Simulation summary

Task: estimate the optB88-vdW result for CoFeNi$_{2}$ in P-3m1.
Answer: net magnetic moment μ 1.36 μB per atom

Q: What does OFR2 give for Fe$_{5}$Ga$_{3}$N in I4mm?
A: The net magnetic moment μ is 0.40 μB per atom.

Q: What does vdW-DF2 give for the alpha-PbCl2-type F$_{2}$Mn (0 0 1) surface (10.3 Å thin film) (remark: not the ground state)?
A: The net magnetic moment μ is 1.67 μB per atom.

Task: estimate the r²SCAN result for the CaGe$_{2}$MnRu (1 0 0) surface in I-4m2 (8.0 Å thin film).
Answer: net magnetic moment μ 0.68 μB per atom

Q: What does r²SCAN give for MnNiSTe in R3m?
A: The net magnetic moment μ is 0.90 μB per atom.

Q: What does r²SCAN give for the CoPt$_{2}$Rh$_{6}$ (1 0 0) surface in C2/m (10.8 Å thin film)?
A: The net magnetic moment μ is 0.71 μB per atom.

Task: estimate the AM05 result for FeMn$_{2}$Ni$_{3}$Pd$_{2}$ in P2/m (remark: not the ground state).
Answer: net magnetic moment μ 1.62 μB per atom

Task: estimate the r²SCAN result for Fe3Ir3Co8 in Cmmm.
Answer: net magnetic moment μ 1.85 μB per atom

Task: estimate the r2SCAN+rVV10 result for the (110) surface of IrCo2Ni2Al5 in P4mm (4.1 Å film).
Answer: net magnetic moment μ 0.33 μB per atom

Q: What does r²SCAN give for AgGd$_{2}$Zn in P4/mmm?
A: The net magnetic moment μ is 3.75 μB per atom.

Q: What does HSE give for scheelite-type CrErO$_{4}$?
A: The net magnetic moment μ is 0.67 μB per atom.

Task: estimate the GGA-PBEsol result for the Fe$_{3}$Ni$_{8}$ (1 1 0) surface in C2/m (9.5 Å thin film).
Answer: net magnetic moment μ 1.23 μB per atom